According to PW91, the (100) face of GeSc2SeTe3 (Imm2, orthorhombic) (14.3 Å film) has an ionization potential of 4.72 eV.
At the LAK level, an atomically thin sheet of ZrV2O6H2 (P-3m1, trigonal) (1 layer) shows an ionization potential of 8.09 eV.
At the PBE level, the (001) face of stishovite (SiO2) (5.4 Å film) shows an ionization potential of 7.91 eV. Measurements on SiO2 (amorphous) find an ionisation energy of 9.4 eV.
According to r2SCAN, the (010) face of Ga3PAs2 (Imm2, orthorhombic) (11.8 Å film) has an ionization potential of 5.29 eV.
At the PBEsol level, the (001) face of MgSiO3 (C2/m, monoclinic) (22.1 Å film) shows an ionization potential of 6.08 eV.
At the r2SCAN level, the (001) face of monoclinic Ag2CO3 (9.8 Å film) shows an ionization potential of 6.40 eV.
According to PBE, the (001) face of PtSiS (P213, cubic) (11.7 Å film) has an ionization potential of 5.48 eV.
According to PBE+D4, a (110) slab of indium phosphide InP (about 8 Å thick, with Sb for the outermost P) has an ionization potential of 4.21 eV.
At the PBE level, a sheet of Ge2TeS shows an ionization potential of 4.47 eV.
According to PBE, a Sb(Pb) center in a sheet of lead bromide PbBr2 (25% Sb) has an ionization potential of 5.18 eV.
At the r2SCAN+D4 level, the (11-20) surface of Hg2STe (R3m) (8.8 Å film) shows an ionization potential of 5.39 eV.
According to HSE06, the (110) surface of Mg2Si (Fm-3m) (4.5 Å film) has an ionization potential of 4.06 eV.